Simulation summary

La4Pt3Si (Pmm2, #25) by DFT (r2SCAN) -> Bader partial charge averaged over La sites 1.47 e, Bader partial charge averaged over Pt sites -1.57 e, Bader partial charge averaged over Si sites -1.18 e
AgGeTe3 (Cc, #9) by r2SCAN+rVV10 -> Bader partial charge averaged over Ag sites 0.14 e, Bader partial charge averaged over Ge sites 0.40 e, Bader partial charge averaged over Te sites -0.18 e
CaBiTaO6 (P-31c, #163) by DFT (r2SCAN) -> Bader partial charge averaged over Ca sites 1.68 e, Bader partial charge averaged over Bi sites 2.62 e, Bader partial charge averaged over Ta sites 3.01 e, Bader partial charge averaged over O sites -1.22 e
Ti4Ir2In5 (P2/m) by DFT (r2SCAN) -> Bader partial charge averaged over Ti sites 1.31 e, Bader partial charge averaged over Ir sites -1.68 e, Bader partial charge averaged over In sites -0.37 e